Computed values

Compound & Symmetry & Case & Functional & Remark & Surface energy [J/m²] \\
\hline
MnHgTe2 & R3m & (11-20) surface, 9.1 Å film & PBEsol & not the ground state & 0.3 \\